Calculated properties

* Sb_Si substitutional defect at the (111) twin boundary in MnP-type NiSi, segregation site: most compressed Si, boundary area per solute atom = 1.14 nm²: r2SCAN meta-GGA (remark: not checked against measurements) segregation energy from a substitutional site in bulk NiSi (negative if bound) -0.01 eV